When a Cr–In defect pair (Cr_i–In_Si) in c-elemental silicon (charge 0, spin 5/2, about C3v symmetry, nucleus: Cr with 9 Si at 2.50 to 2.81 Å and 1 In at 2.64 Å, part of the defect and with the most spin) is calculated with r2SCAN on HSE06 geometries (remark: transition-metal guests' couplings missed their lab check; the orbital term is left out, and may be large; in a test radical the isotropic part was over 25% off the all-electron value), the isotropic ⁵³Cr hyperfine coupling constant is 7.32 MHz and the axial part (A∥ − A_iso)/2 of the ⁵³Cr hyperfine tensor is -0.17 MHz.
We ran HSE06 on Cr on La's site in hexagonal La2O3 in P-3m1 (charge -1, spin 2, about C1 symmetry, nucleus: Cr with 4 O at 2.00 to 2.11 Å, part of the defect and with the most spin) (remark: transition-metal guests' couplings missed their lab check; the orbital term is left out, and may be large) and found that its isotropic ⁵³Cr hyperfine coupling constant is 1.86 MHz and its axial part (A∥ − A_iso)/2 of the ⁵³Cr hyperfine tensor is -4.11 MHz.
We ran DD-PBE0 on HSE06 geometries on Cr on the Si site (CrSi) in 3C-carborundum in F-43m (3C polytype, charge 0, spin 1, about Td symmetry, nucleus: Cr with 4 C at 1.95 Å, part of the defect and with the most spin) (remark: transition-metal guests' couplings missed their lab check; the orbital term is left out, and may be large) and found that its isotropic ⁵³Cr hyperfine coupling constant is 16.4 MHz and its axial part (A∥ − A_iso)/2 of the ⁵³Cr hyperfine tensor is 0.00 MHz.